DFT results

Within GGA-PBEsol, Gd2S3-type Y2O3 is found to have an electron effective mass of 0.64 m_e. A sheet of ScSbSe3 was studied in r²SCAN (remark: doubtful), where its electron affinity χ equals 5.15 eV. Within r²SCAN, Cu6ZnO8 (Fm-3m) is found to have a near-Fermi-level density of states (DOS, window half-width ≈ 0.4 eV) of 0.458 states/eV per atom. HgPbS2 (#115) was studied in WC (remark: doubtful), where its direction-averaged hole mass mh (harmonic mean) equals 1.014 m_e. SiH8 (I-4m2) was studied in GLLB-SC (remark: doubtful), where its direction-averaged hole mass mh (harmonic mean) equals 4.622 m_e. Within rMS-RPBEl, Ge5CdSe4Te2 (#25) (remark: doubtful: it includes the strain energy of another functional's geometry) is found to have an E_f of 0.04 eV/atom. TbAuCu4 (F-43m) was studied in GGA-PBEsol, where its volume equals 14.3 Å3/atom. Within r²SCAN, Be5Fe (F-43m) is found to have a near-Fermi-level density of states (DOS, window half-width ≈ 0.2 eV) of 0.459 states/eV per atom, a spin polarisation near the Fermi level of -71.96 % and a maximum site-projected spin moment of 1.871 μB.